Computed values

| crystal | symmetry | functional | remark | electron effective mass [m_e] |
|---|---|---|---|---|
| Ge6SeS5 | Cm | r2SCAN+rVV10 | doubtful: the gap is so narrow that the bands may be inverted | 0.33 |
| Li4OI2 | I4/mmm | DFT-PBEsol | - | 0.66 |
| SrGe4Se2S3 | Immm | r2SCAN+rVV10+SOC | doubtful | 0.13 |
| RbScHgBr6 | P312 | DFT-PBEsol | - | 0.63 |
| scandium(III) telluride (Sc2Te3) | P21/m | mTASK | doubtful | 0.70 |
| CsAuPbTe2 | Cmme | DFT-r2SCAN | - | 0.46 |
| Rb2LuGaBrCl5 | P1 | DFT-PBEsol | - | 0.69 |
| Ga4AlPAs4 | R3m | TM | - | 0.08 |
| Cd6SeTe5 | R3 | r2SCAN+D3(BJ) | - | 0.09 |
| RuSbAs | Pmn21 | MS1 | - | 0.67 |
| Na5LiCl3Br3 | P1 | WC | - | 0.45 |
| ordered AlP0.8As0.2 | Imm2 | DFT-PBEsol | doubtful | 0.31 |